{"formula": "ruthenium (Ru)", "sg": "#194", "case": "Mo_Ru-O_i pair, 96-site supercell, 3.12 Å apart, sharing 2 host neighbours, O beside 4 Ru", "xc": "r2SCAN meta-GGA", "remark": "not checked against measurements", "pair binding energy (positive when binding is favorable) [eV]": -0.040}
{"formula": "gallium zinc oxide (amorphous, 1 Ga per 5 Zn)", "case": "Ga atom (bonded to 4 O; 3.65 Å from the defect) at interstitial H (charge -1; as H on metal; nearest metals Zn at 1.6 Å, Zn at 1.8 Å, Zn at 3.1 Å, Zn at 3.2 Å and Ga at 3.3 Å)", "xc": "HSE06 on r²SCAN geometries", "remark": "such values missed their lab check; a learned potential made the glass; usually not the lowest form at this charge", "C_Q(⁷¹Ga) [MHz]": 11.7}
{"formula": "ruthenium diffusing through bulk molybdenum", "xc": "r2SCAN meta-GGA", "remark": "this method missed its lab check", "migration energy of the Ru–vacancy pair on Mo sites [eV]": 1.24}
{"formula": "gallium zinc oxide (amorphous, 5 Ga per 1 Zn)", "case": "O atom (bonded to 2 Ga and 1 Zn; 2.99 Å from the defect) at an O vacancy holding one H (charge -1; as H on metal; the missing O was bonded to 3 Ga; nearest metals Ga at 1.9 Å, Ga at 2.0 Å, Ga at 2.5 Å, Ga at 2.9 Å and Zn at 3.0 Å)", "xc": "r2SCAN meta-GGA", "remark": "such values missed their lab check; a learned potential made the glass; metals trap two of the electrons; includes a lasting rearrangement of the glass; the sign means little, as η is near 1", "¹⁷O quadrupole coupling constant (C_Q) [MHz]": 4.62, "electric-field-gradient (EFG) asymmetry η": 0.98}
{"formula": "4H-silicon carbide", "case": "rhodium in an interstitial position, 4H polytype, charge 0, spin 1/2, about C1 symmetry, nucleus: Si with 4 C at 1.78 to 1.89 Å, 5.3 Å from the atom with the most spin", "xc": "PBEsol on HSE06 geometries", "remark": "the isotropic part lacks core polarization", "isotropic ²⁹Si hyperfine parameter A_iso [MHz]": -16.7, "anisotropic HF interaction constant b for ²⁹Si (defined by A∥ = a + 2b) [MHz]": -2.53}
{"formula": "amorphous In-Ga-Zn oxide (In:Ga:Zn = 3:1:2)", "case": "Zn atom (bonded to 5 O; 3.44 Å from the defect) at an O vacancy (charge +2; the missing O was bonded to 3 In; nearest metals In at 2.5 Å, In at 2.6 Å, In at 3.0 Å, Zn at 3.2 Å and Zn at 3.4 Å)", "xc": "r2SCAN meta-GGA", "remark": "not checked against measurements; a learned potential made the glass; without the cell's charged background, about 0.2 eV higher per unit of positive charge; with the core hole its sign may differ", "Zn 1s XPS binding energy shift (initial-state approximation) referenced to the mean of all Zn sites in the defect-free film [eV]": -0.15, "initial-state Zn 1s core-level binding energy shift relative to the same atom in the defect-free structure [eV]": -0.23}
{"formula": "reactant complex of the gas-phase protolysis ScCp2Cl + N2H4 → Sc(NH2NH)CpCl + CpH", "case": "singlet", "xc": "ωB97X-D3(BJ)", "distance between the H and C atoms that become bonded in the reaction [Å]": 2.69, "Mayer bond order of the H–C bond formed in the reaction": 0.00}
{"formula": "8-formula-unit SrZrO3 perovskite supercell with 1 Nb substituted for Zr and 1 N for O", "case": "lowest arrangement found, stress-free, space group P1, pseudocubic axes a ≤ b ≤ c, single domain at 0 K and fixed strain", "xc": "r²SCAN+rVV10 with PBEsol's Born charges and ε∞", "remark": "this method missed its lab check; the cell is polar, so this may be a frozen ferroelectric's response", "average static permittivity ⟨ε_s⟩": 37.6, "static κ along the a axis": 40.4, "static ε_r along b": 37.8, "static dielectric constant along c": 34.7}
{"formula": "dried amorphous SiO2, with strained, exposed Si and 1.4 free OH per nm²", "case": "reaction O-H* + Si2Cl6 → O-Si(SiCl3)Cl2* + HCl (first ligand exchange; SiCl3 = trichlorosilyl), 1.45 nm² cell", "xc": "HSE06-D3(BJ)//r²SCAN+rVV10", "remark": "one patch of a glass that a learned potential made", "calculated thin-slab band gap including surface states before the reaction [eV]": 6.89, "slab HOMO energy vs. vacuum before reaction [eV]": -8.95, "vacuum-aligned lowest empty level of the slab before the surface reaction [eV]": -2.05, "calculated energy gap of the reacted thin slab including surface states once any gaseous product has left [eV]": 6.50, "vacuum-aligned highest occupied eigenvalue of the slab in the final state without any gas-phase product [eV]": -8.40, "lowest unoccupied eigenvalue of the final-state slab (E_vac = 0, any gas-phase product removed) [eV]": -1.90}
{"formula": "Ge(001)-(2×1) with all other surface sites capped by Cl", "case": "reaction C2H4(g) → C2H4* (addition to dangling bonds; one C atom bonds to each site) at the two atoms of one dimer (bare Ge and bare Ge), 2.56 nm² cell", "xc": "r²SCAN+rVV10", "distance between C and Ge at the transition state, the shorter of two bonds the reaction forms [Å]": 2.16, "distance between C and Ge at the transition state, the longer of two bonds the reaction forms [Å]": 2.85, "lower bound on the TS imaginary frequency [cm-1]": 145}
{"formula": "substitutional C at the Si site near the interface between SiO2 and the polar faces of 4H-SiC", "case": "4.9 Å into the amorphous SiO2 from interface 1, the Si face, (0001), of 4H-SiC against SiO2, at a site bonded to 4 O", "xc": "HSE06 hybrid DFT", "remark": "one site in one model; shallow levels aren't counted", "stable charge state q for all Fermi levels in the 4H-SiC gap [e]": 0.00}
{"formula": "HZO (HfZrO4)", "sg": "#7", "case": "hydrogen in an interstitial position paired with substitutional tantalum on the hafnium site, an ordered alloy, in its lowest form at each charge", "xc": "HSE06 hybrid DFT", "remark": "not checked against measurements", "relaxation volume in charge state -1 with the Fermi level at the valence band maximum [Å³]": 1.8, "relaxation volume in charge state -1 with the Fermi level at the conduction band minimum [Å³]": 0.0}
{"formula": "HfSiO4 glass", "case": "reaction Hf-O + CH3OH → Hf-OCH3 + H-O of one molecule with one Hf-O bond, at one 2 Å bond picked for a low transition state, with the attacked Hf bonded to 6 O, and the leaving O to 1 Si and 1 Hf at an angle of 164° to the bond", "xc": "r²SCAN on r²SCAN+rVV10 geometries", "remark": "not checked against measurements; a learned potential made the glass; other bonds change too; the search is unsure in glasses with a metal", "relative energy ΔE of the reactant complex (free gas + empty glass = 0) [eV]": -0.58}
{"formula": "gas-phase dissociative ionization e⁻ + AsMe2(OiPr) → AsMe(OiPr) + CH3⁺ + 2 e⁻", "xc": "ωB97M-V//ωB97X-D3(BJ)", "remark": "not checked against measurements", "thermodynamic threshold (T = 0 K) [eV]": 12.41}
{"formula": "bare monoclinic ZrO2(-111)", "case": "O atom (in C9H21O3Ti; bonded to C and Ti) of reacted Ti(OiPr)4 (split into C9H21O3Ti (on O and Zr) and C3H7O (on Zr)), coverage 0.56 per nm²", "xc": "r²SCAN ΔSCF on r²SCAN+rVV10 geometries", "remark": "not checked against measurements; other products may be lower", "O 1s binding energy shift referenced to the O bonded to C and Ti in gas-phase TTIP [eV]": 0.17, "initial-state part of the O 1s shift (relative to O bonded to C and Ti in gaseous Ti(OiPr)4) [eV]": 1.31, "final-state (screening) part of the O 1s shift (relative to O bonded to C and Ti in gaseous Ti(OiPr)4) [eV]": -1.14}
{"formula": "wurtzite aluminum nitride", "case": "substitutional gold on the aluminum site, net spin 2 μB at charge 0 and 1 μB at charge -1", "xc": "r2SCAN meta-GGA", "remark": "such values missed their lab check", "structural relaxation energy of the q = 0 state from the atomic positions of the q = -1 state [eV]": 0.50, "S_HR in charge state 0, from the geometry of charge state -1": 12, "effective vibrational quantum ħΩ at charge 0 along the generalized coordinate Q between charge states 0 and -1 [meV]": 28, "structural relaxation energy of the q = -1 state from the atomic positions of the q = 0 state [eV]": 0.53, "S_HR in charge state -1, from the geometry of charge state 0": 13, "effective vibrational quantum ħΩ at charge -1 along the generalized coordinate Q between charge states 0 and -1 [meV]": 30}